[r2SCAN+rVV10] CrRbTe2 (space group R-3m, no. 166) (remark: the magnetic order is undecided): net spin moment = 0.75 μB per atom
[RPBE] Ga2Ta6Ge9As(001) surface (space group C2, no. 5): H adsorption energy (RPBE) = -0.14 eV, N adsorption energy (RPBE) = -0.61 eV, ΔE_H* − ΔE_N* (RPBE) = 0.46 eV
[HSEsol] CaBa2O2I2 (space group I4/mmm, no. 139): theoretical band gap Eg = 4.39 eV
[r2SCAN] pyrochlore Hf2La2O7(331) surface (space group Fd-3m, no. 227) (remark: may be polar): surface energy per unit area = 1.42 J/m2
[r2SCAN] Pd4YBaGe2Si2 (space group P4/mmm, no. 123): cell volume per atom = 19.5 Å^3/atom
[r2SCAN+rVV10] GaErS3(010) surface (space group Ama2, no. 40): surface energy per unit area = 0.09 J/m2
[HSE06] Mo3GaTe3 (space group P-3, no. 147): theoretical Eg (direct) = 0.36 eV
[r2SCAN] Rh2TiSn (space group I4/mmm): density ρ = 9.96 g/cm³, energy relative to competing phases = -40 meV atom⁻¹, atomisation energy per atom = 5.49 eV per atom, total DOS at the Fermi energy = 0.38 per eV per atom
[r2SCAN] PdKSe (space group P21/c, no. 14), neutral selenium-site vacancy: total magnetic moment change ΔM upon vacancy formation = 0.01 μB
[r2SCAN+rVV10] InNaSe2 (space group R-3m, no. 166): net spin moment = 0.00 μB per atom
[r2SCAN] Ba2NaKB12Se2 (space group C2221, no. 20): net spin moment = 0.00 μB per atom
[r2SCAN] Ir2TbP (space group Pnma, no. 62): formation energy = -0.94 eV per atom
[the study of adsorption in HSE06 (starting from r2SCAN+rVV10's structures)] ReBr3 (space group P21/m), (110) surface, slab: large: energy of adsorption of CO from the Heyd–Scuseria–Ernzerhof (HSE06) functional = -0.31 eV
[r2SCAN] Zr30In5CBi18(10-11) surface (space group P-31m, no. 162): surface energy per unit area = 1.14 J/m2
[r2SCANh] TaAlO4 (space group C2/m, no. 12): net spin moment = 0.00 μB per atom
[r2SCAN] TiCuAl2 (space group P4/mmm): G = 83 GPa, elastic modulus = 205 GPa